According to SevenNet-l3i5 (machine-learned potential), a neutral Ir vacancy (site 3 of 3) in PtIr3Mo2W2 (space group Pmm2) (relative to the pure elements, supercell of 32 atoms) has a formation energy E_f of 2.75 eV.

According to GGA-PBEsol, a neutral Ge-on-Ni antisite defect in RuNiLaGe2 (space group I-4m2) (relative to the pure elements, supercell of 25 atoms) has a formation energy E_f of 1.39 eV.